Compound; Symmetry; Theory; Result; experimental value
orthorhombic PtSi; Pnma; r2SCAN meta-GGA; "density 12.29 g/cm³; energy above competing phases -33 meV/atom; cohesive energy 5.85 eV/atom; states at Fermi level 0.22 per eV per atom"; density = 12.4 g/cm³ (300 K)
triclinic Zn7Mo16TcO56; P1; r2SCAN meta-GGA; "density 3.41 g/cm³; energy above competing phases 81 meV/atom; cohesive energy 5.26 eV/atom"; -
monoclinic La4Y2O9; C2/m; r2SCAN meta-GGA; "density 6.29 g/cm³; energy above competing phases 34 meV/atom; cohesive energy 7.01 eV/atom"; -
orthorhombic CsRbCu2TiO4; Ima2; r2SCAN+rVV10; "density 4.68 g/cm³; energy above competing phases 106 meV/atom; cohesive energy 4.77 eV/atom"; -
monoclinic Mo2Rh; P2_1/m; r2SCAN meta-GGA; "density 10.91 g/cm³; energy above competing phases 75 meV/atom; cohesive energy 5.62 eV/atom; states at Fermi level 0.64 per eV per atom"; -
rhombohedral Si3Te4; R-3m; r2SCAN+rVV10; "density 5.55 g/cm³; energy above competing phases 187 meV/atom; cohesive energy 3.40 eV/atom; states at Fermi level 0.42 per eV per atom"; -
monoclinic Mn2FeNiGe2; P2_1/m; r2SCAN meta-GGA; "density 7.67 g/cm³; energy above competing phases 21 meV/atom; cohesive energy 4.15 eV/atom; states at Fermi level 0.40 per eV per atom"; -
Co4Ni16OsPt19; I-4; r2SCAN meta-GGA; "density 16.00 g/cm³; energy above competing phases 21 meV/atom; cohesive energy 5.35 eV/atom; states at Fermi level 0.79 per eV per atom"; -
cubic ScWMo2; Fm-3m; r2SCAN meta-GGA; "density 10.61 g/cm³; energy above competing phases 146 meV/atom; cohesive energy 5.67 eV/atom; states at Fermi level 0.97 per eV per atom"; -
orthorhombic La2SnO; Pnma; r2SCAN meta-GGA; "density 5.95 g/cm³; energy above competing phases 62 meV/atom; cohesive energy 5.51 eV/atom; states at Fermi level 0.16 per eV per atom"; -
monoclinic CaMg4O5; C2/m; r2SCAN meta-GGA; "density 3.53 g/cm³; energy above competing phases 72 meV/atom; cohesive energy 5.26 eV/atom"; -
monoclinic Cs2Na10Pt14Cu8Zn; C2/m; r2SCAN meta-GGA; "density 9.46 g/cm³; energy above competing phases 43 meV/atom; cohesive energy 3.82 eV/atom; states at Fermi level 0.38 per eV per atom"; -
monoclinic PbNb2O6; C2/c; r2SCAN+rVV10; "density 6.94 g/cm³; energy above competing phases -25 meV/atom; cohesive energy 6.40 eV/atom"; PbNb2O6 (phase not stated): density = 6.6 g/cm³ (298 K)
triclinic CuSO4; P-1; r2SCAN+U+rVV10; "density 3.76 g/cm³; energy above competing phases 125 meV/atom"; CuSO4 (chalcocyanite, Pnma): density = 3.902 g/cm³ (synthetic, from X-ray cell)
delta1-MoN; -; r2SCAN meta-GGA; "density 9.06 g/cm³; cohesive energy 5.62 eV/atom; states at Fermi level 0.53 per eV per atom"; MoN (hexagonal): density = 9.18 g/cm³ (theoretical (full) density)
rhombohedral Sc7WN9; R3; DFT-LDA; "density 5.49 g/cm³; energy above competing phases 70 meV/atom"; -